ωB97M-V with measured sublimation enthalpies and rev-vdW-DF2's formation energy of the solid predicts that the reaction Pt(CH3)2(cod)(g) + 2 SiH3Cl(g) → PtSi(s) + SiCl2(g) + 4 C2H2(g) + 5 H2(g) + 2 CH3(g) (cod: 1,5-cyclooctadiene) (remark: this method missed its lab check) has a ΔrH(298 K) of 11.13 eV.
r²SCAN gives an O vacancy near the interface of amorphous HfO2 on amorphous InGaZnO4 (6.5 Å into the amorphous InGaZnO4 from interface 2, at a site bonded to 1 Ga + 1 In + 1 Zn) (remark: one site in one model; a nearby site is lower; a lower state of another sort isn't counted; a lower structure may be missing; the same calculation in HSE06 missed its lab check) an effective U for charge state +1 of -0.84 eV.